Calculated properties

With HSE06 on r²SCAN+rVV10 geometries, we obtain for (Sr, Sn) co-doped layered hexagonal GaN with 8.33% Sr and 8.33% Sn on the cation sites, layers held flat (zero external stress, random alloy modelled by one Ga40Sr4Sn4N48 SQS) (remark: not checked against measurements) a ΔE_VBM with respect to the wurtzite phase (aligned at anion sites) of 0.17 eV and a lowest unoccupied level relative to that of the wurtzite phase, aligned at the anions of -0.05 eV.